DFT results

When Cd2SnSiP4 (space group I-4) is calculated with SOGGA11 (remark: doubtful), the hole mass (harmonic mean over directions) is 0.332 m_e.
When MgCd2Zn2O5 (space group C222) is calculated with DFT (PBEsol) (remark: doubtful), the hole mass (harmonic mean over directions) is 1.669 m_e.